DFT results

Task: estimate the r²SCAN result for Ir-193 Moessbauer spectrometry of tetragonal Hf₄IrSi (space group No. 124).
Answer: isomer shift at Ir nuclei with respect to a metallic Ir absorber 2.25 mm/s

Task: estimate the r²SCAN result for the 193Ir Mössbauer spectrum of Ba3Ir2NbO9 (space group P63/mmc).
Answer: isomer shift at Ir nuclei with respect to a metallic Ir absorber -1.48 mm/s